phonons alone in PBEsol, at 300 K gives potassium strontium copper chloride (KSr2Cu2Cl2) (P-6m2) an electronic mean free path ℓ at T = 300 K of 11.1 nm. phonons alone in PBEsol, at 300 K predicts that YSiH (Cmcm) has an electronic mean free path ℓ at T = 300 K of 19.4 nm. phonons alone in PBEsol, at 300 K gives Ni3In2Se2 (R-3m) an electronic mean free path ℓ at T = 300 K of 5.4 nm. phonons alone in PBEsol, at 300 K predicts that hafnium gallium antimonide (Hf2GaSb3) (P-4m2) has an electronic mean free path ℓ at T = 300 K of 8.6 nm. phonons alone in PBEsol, at 300 K gives LaRuSiH (P4/nmm) an electronic mean free path ℓ at T = 300 K of 6.5 nm. phonons alone in PBEsol, at 300 K predicts that PtAg intermetallic (P63/mmc) has an electronic mean free path ℓ at T = 300 K of 24.5 nm. phonons alone in PBEsol, at 300 K predicts that RbAuZn2 (R-3m) has an electronic mean free path ℓ at T = 300 K of 10.9 nm. phonons alone in PBEsol, at 300 K predicts that zirconium nitride (Zr2N) (I41/amd) has an electronic mean free path ℓ at T = 300 K of 6.7 nm.